DFT results

tetragonal Cu2InAlTe4 (I-4), point defect Pt_Cu
functional: the study of a defect (r²SCAN+rVV10, against HSE06's band edges)
ΔHf of the defect at EF = E_VBM + Eg/2 in its most favorable growth limit: 1.81 eV

monoclinic Ag2Ga2Se3S (C2), point defect Pd_Ga
functional: the study of a defect (r²SCAN, against HSE06's band edges)
ΔHf of the defect at EF = E_VBM + Eg/2 in its most favorable growth limit: 1.57 eV

cubic InAl3P4 (P-43m), point defect Hg_Al
functional: the study of a defect (r²SCAN, against HSE06's band edges)
ΔHf of the defect at EF = E_VBM + Eg/2 in its most favorable growth limit: 0.74 eV

pyrite-type SiN2, point defect O_N
functional: the study of a defect (r²SCAN, against HSE06's band edges)
ΔHf of the defect at EF = E_VBM + Eg/2 in its most favorable growth limit: 1.46 eV

tetragonal MgZnSn2As4 (I-4), point defect Cr_Sn
functional: the study of a defect (r²SCAN+rVV10, against HSE06's band edges)
ΔHf of the defect at EF = E_VBM + Eg/2 in its most favorable growth limit: 1.61 eV
ΔHf of the defect at EF = E_VBM + Eg/2 on its energetically preferred site, in its most favorable growth limit: 1.61 eV

orthorhombic PbZrO3, point defect Na_Pb
functional: the study of a defect (r²SCAN, against HSE06's band edges, with one trapped carrier's self-interaction removed)
ΔHf of the defect at EF = E_VBM + Eg/2 in its most favorable growth limit: -0.35 eV

trigonal AcH2I (P-3m1), point defect Sb_I
functional: the study of a defect (r²SCAN+rVV10, against HSE06's band edges)
ΔHf of the defect at EF = E_VBM + Eg/2 in its most favorable growth limit: 3.57 eV

Sr4Ti3O10 (I4/mmm), interstitial H
functional: the study of a defect (r²SCAN, against HSE06's band edges)
ΔHf of the defect at EF = E_VBM + Eg/2 in its most favorable growth limit: 0.24 eV

rhombohedral Bi2GeS4 (R-3m), point defect H_i
functional: the study of a defect (r²SCAN+rVV10, against HSE06's band edges)
ΔHf of the defect at EF = E_VBM + Eg/2 in its most favorable growth limit: 0.69 eV

bixbyite In2O3 (Ia-3), interstitial Na
functional: the study of a defect (r²SCAN, against HSE06's band edges)
ΔHf of the defect at EF = E_VBM + Eg/2 in its most favorable growth limit: 0.35 eV
interstitial E_f at EF = Eg/2 (elemental chemical potential): -1.01 eV

Bi2O2(SO4) (C2/c), interstitial Zn
functional: the study of a defect (r²SCAN, against HSE06's band edges)
ΔHf of the defect at EF = E_VBM + Eg/2 in its most favorable growth limit: 2.56 eV
interstitial E_f at EF = Eg/2 (elemental chemical potential): 1.18 eV

defect chalcopyrite HgIn2Te4 (I-4), point defect Sb_Te
functional: the study of a defect (r²SCAN+rVV10, against HSE06's band edges)
ΔHf of the defect at EF = E_VBM + Eg/2 in its most favorable growth limit: 0.57 eV